First-principles data

formula & space group & case & functional & remark & result \\
\hline
AgGa3As2Te2 & P-4m2 & - & BLYP & - & volume 29.4 Å³/atom \\
ordered RuAl$_{1.75}$In$_{1.25}$ & #8 & - & optB88-vdW & doubtful: it includes the strain energy of another functional's geometry & energy of formation -0.30 eV/atom \\
B5N2PAs2 & Cm & - & LDA & - & volume 9.6 Å³/atom \\
Al$_{2}$O$_{6}$SnZn & #146 & - & MACE-MPA-0 (machine-learned potential) & - & lowest optical phonon at the zone centre (negative if imaginary) 135.5 cm⁻¹ \\
AsBaF & #63 & biaxial ε$_{∥}$ = -2%, (001) plane & PET-MAD-S 1.6 (machine-learned potential) & - & volume 23.2 Å³/atom \\
InAl4P3Sb2 & R3m & - & PBEsol & - & energy of formation -0.27 eV/atom \\
AsAuSr & #187 & - & BEEF-vdW & - & energy of formation -0.91 eV/atom \\
IrPt$_{10}$Rh & #12 & - & r2SCAN & - & energy of formation 0.02 eV/atom \\
C$_{4}$HfSiZr$_{2}$ & #156 & +1.5% (11$\bar{2}$0) biaxial strain, out-of-plane dimension fixed & HSE06 & - & calculated smallest direct gap 1.751 eV \\
Al$_{3}$CuNi$_{2}$ & #74 & - & LDA & doubtful: it includes the strain energy of another functional's geometry & energy of mixing from AlCu and AlNi in the P6/mmm structure -10.71 meV/atom \\
Ba2SrCaBi2Br2 & R3m & - & AM05+SOC & doubtful: it includes the strain energy of another functional's geometry & energy of mixing from BaCaBiBr and BaSrBiBr in the R-3m structure 5.317 meV/atom \\
As$_{2}$O$_{8}$SrZr & #12 & 8 GPa & PBEsol & - & calculated smallest direct gap 3.678 eV \\